Simulation summary

* orthorhombic GdCo₂Ga (#51): DFT-r2SCAN calculated band gap 0.00 eV
* hexagonal BiTa₇O₁₉ (#188), start: r²SCAN: GW (G₀W₀@r²SCAN) calculated band gap 4.78 eV
* triclinic Cu₈Ga₇IrO₁₆ (#1): DFT-r2SCAN calculated band gap 0.00 eV
* CsPaO3 (Pm-3m): DD-r²SCANH with spin-orbit coupling calculated band gap 4.77 eV
* Na2CN2 (C2/m): DFT-HSE06 calculated band gap 4.67 eV
* CrTi7(CO3)16 (P-1): DFT-HSE06 calculated band gap 2.03 eV
* rhombohedral Zn₃InGaO₆ (#160): HSE06 with spin-orbit coupling calculated band gap 2.79 eV [experiment: Zn3InGaO6 (amorphous): optical gap 2.95 eV (298 K, nominal target composition, film Zn content differs, Tauc plot)]
* CdZn8Fe3(PO4)8 (P-1): r²SCAN+U calculated band gap 2.86 eV
* hexagonal InGaO₃ (#194): DD-RSH-CAM with spin-orbit coupling calculated band gap 4.48 eV [experiment: InGaO3 (β-Ga2O3 type, C2/m): band gap 3.3 eV (approximate)]
* double perovskite Sr₂ErMoO₆: DFT-HSE06 (remark: 4f levels left out) calculated band gap 1.20 eV
* monoclinic BaSbBr (#11): DFT-HSE06 calculated band gap 0.00 eV
* SrZr(AsO4)2 (C2/m): r²SCANh calculated band gap 5.21 eV
* ruarsite (RuAsS) (#14): r²SCAN+rVV10 calculated band gap 1.03 eV [experiment: optical gap 1.2 eV (arsenopyrite type, 298 K, approximate, diffuse reflectance)]
* CsDyCdSe3 (Cmcm): DFT-HSE06 (remark: 4f levels left out) calculated band gap 3.07 eV [experiment: band gap 2.57 eV (single crystal, (010) face)]
* PbZrO4 (P2/c): G0W0 with spin-orbit coupling calculated band gap 3.39 eV
* rhombohedral CuAu₃₁S₁₆ (#166): B3LYP calculated band gap 3.22 eV
* Ba2Mg15Al2 (C2/m): DFT-HSE06 calculated band gap 0.00 eV
* monoclinic CaSeO₃ (#14): DFT-r2SCAN calculated band gap 4.82 eV
* orthorhombic BiSc₇Al₂₄N₃₂ (#35): r²SCANh calculated band gap 1.50 eV
* triclinic Ag₁₆AuIn₁₅Te₂₄Se₈ (#1): DFT-HSE06 calculated band gap 0.00 eV
* AgGaCr4S8 (F-43m): DFT-HSE06 calculated band gap 1.81 eV
* farringtonite-type Co₃(PO₄)₂ (#14): DFT-HSE06 calculated band gap 4.74 eV
* Ba3Sr4O7 (Immm): G0W0 with spin-orbit coupling calculated band gap 4.45 eV
* triclinic La₂B₄O₉ (#2): DFT-HSE06 calculated band gap 6.91 eV
* CdSnAsP (I212121): HSE06 with spin-orbit coupling calculated band gap 0.69 eV
* Cs2TeO2F4 (C2/m): DFT-HSE06 calculated band gap 5.21 eV
* hexagonal Ga₄GeC₄ (#186): DFT-HSE06 calculated band gap 1.52 eV
* stannite Cu₂ZnSnS₄: DFT-HSE06 calculated band gap 1.19 eV
* monoclinic RaGe₇N₁₀ (#7): G0W0 with spin-orbit coupling calculated band gap 4.08 eV
* tetragonal MgHg₂CdS₄ (#121): an optimally tuned hybrid with spin-orbit coupling calculated band gap 2.16 eV
* Ba3Ta4O12F2 (R-3m): DFT-HSE06 calculated band gap 4.79 eV
* CsBaPS4 (Pnma): DFT-HSE06 calculated band gap 3.47 eV